Simulation summary

At the r2SCAN+rVV10 level, C12H13NO3S (P21) shows an electrons per atom (filled shells, N 2p) of 3.8, a band centre from the valence band top (filled shells, N 2p) of -5.24 eV, an electrons per atom (filled shells, S 3p) of 4.0 and a band centre from the valence band top (filled shells, S 3p) of -2.56 eV.
At the DFT (r2SCAN) level, ScZr₃Ru₄ (R3̄m) shows a field gradient Vzz (Sc) of 0.07 ×10²¹ V/m², a field gradient's asymmetry (Sc) of 0.00, a quadrupole coupling size (Sc) of 0.354 MHz and a highest NQR line (Sc) of 0.076 MHz.